First-principles data

We ran HSE06 hybrid DFT on interstitial O in non-crystalline In-Zn oxide of metal ratio In:Zn = 5:1 (E_F = E_CBM, μ = ½E(O2)) (remark: a learned potential made the glass; not checked against measurements, and a related check on crystals missed) and found that its σ of the defect formation energy E^f over all sampled sites for q = 0 is 0.21 eV and its σ of the defect formation energy E^f over all sampled sites for q = -2 is 0.29 eV.